Computed values

At the r2SCAN molecular dynamics level, the recoil ejection of SiCl from the surface of bare buckled-dimer Si(100)-p(2×2) + Cl (1.7 nm⁻²) (recoil: 9.227 eV to whole SiCl, direction: outward normal, Si-Si bonds to surface: 3, depth of group's Si below highest atom: 1.93 Å, cell: 1.18 nm², temperature: 0 K, one trajectory) shows a m(SiCl) within the atomic spheres at t = 9.84 fs of 0.00 μ_B, a m(SiCl) within the atomic spheres at t = 20.49 fs of 0.00 μ_B, a m(SiCl) within the atomic spheres at t = 34.32 fs of 0.00 μ_B, a m(SiCl) within the atomic spheres at t = 50.8 fs of 0.00 μ_B, a m(SiCl) within the atomic spheres at t = 68.78 fs of 0.01 μ_B and a m(SiCl) within the atomic spheres at t = 90.39 fs of 0.07 μ_B.